With r2SCAN, we obtain for the (011) surface of ZrSn2 (Fddd) an electron work function of 4.13 eV.
With r2SCAN, we obtain for the (001) face of CuHf (Cmcm) an electron work function of 4.03 eV.
With r2SCAN, we obtain for the (101) surface of LaGa6 (Cmcm) an electron work function of 4.08 eV.
With r2SCAN, we obtain for the (0001) face of ZrHf₂LiS₆ (P3̄1m) an electron work function of 3.60 eV.
With r²SCAN+rVV10, we obtain for the (110) face of PdLu₃ (Pnma) an electron work function of 3.59 eV.
With r²SCAN+rVV10, we obtain for the (201) surface of La2Pt2In (P4/mbm) an electron work function of 3.15 eV.
Calculations on the (010) face of SnTe₅ (P2/m) with r²SCAN+rVV10 yield an electron work function of 4.56 eV.
With r²SCAN+rVV10, we obtain for the (011̄4) face of ScZn₂Te₄ (P3̄m1) an electron work function of 5.26 eV.